Formula, System, Theory, Remark, Binding energy E_b of the hafnium 4f7/2 level with respect to the vacuum level of the surface without adsorbates (calibrated to one measured line) [eV]
"fluorinated monoclinic HfO2(-111), with 18.3 F per nm²", "surface Hf atom (bonded to 3 O and 4 F, and to O of the adsorbate; 2.2 Å below the adsorbate-free surface's top heavy atom) beside intact adsorbed W(CO)6, coverage 0.76 per nm²", HSE06 ΔSCF on r²SCAN+rVV10 geometries, "its lab check passed, but had no case like this; the surface is metastable, as it has a lower form; its calibration, in a metal, may not carry over; a bond of the surface opens; less sure, as electrons probably drifted into a level that the hole pulls down; less sure for a transition metal in a compound", 24.90